Calculated properties

According to PBEsol on HSE06 geometries, a bromine atom occupying an oxygen lattice site (Br_O) in monoclinic hafnium(IV) oxide (P21/c) (charge 0, spin 1/2, on the O site with 3 Hf at a mean 2.08 Å, about C1 symmetry, nucleus: Br with 3 Hf at 2.49 to 2.68 Å and 4 O at 2.60 to 2.84 Å, part of the defect, 2.49 Å from the atom with the most spin) has a quadrupole coupling eQVzz/h of ⁷⁹Br of -86.5 MHz and a net spin on the atom (in its Voronoi cell) of 0.014 electrons.